Simulation summary

At the HSE level, tungsten at the cadmium position in chalcopyrite cadmium tin diarsenide (1 in 8) (remark: doubtful: it includes the strain energy of another functional's geometry) shows a substitutional energy of 3.3 eV.
According to LDA, antimony at the palladium position in tetragonal Pd2Ti (space group I4/mmm, No. 139) (1 in 18) (remark: doubtful: it includes the strain energy of another functional's geometry) has a substitutional energy of -0.4 eV.
According to GGA-PBEsol, Zr substituting for Lu in LuCuPbSe3 (space group Cmcm) (1 in 6) has a substitutional energy of 1.3 eV.
At the r²SCAN level, carbon at the arsenic position (site 3 of 5) in monoclinic Ga4In4P3As5 (space group Pm, No. 6) (1 in 10) (remark: doubtful) shows a substitutional energy of 2.8 eV.